compound, symmetry, case, theory, result
Ag2As2S3TeSe2, Cm, -, LDA, formation energy 0.00 eV atom⁻¹
pyrite-type CdS2, -, -, SCAN, calculated bandgap energy 1.61 eV
LiGa3, Pm-3m, "(111) surface, 7.0 Å film", SCAN, vacuum work function 4.08 eV
Mo3B2, P4/mbm, "(100) surface, 6.0 Å film", PBE, vacuum work function 4.51 eV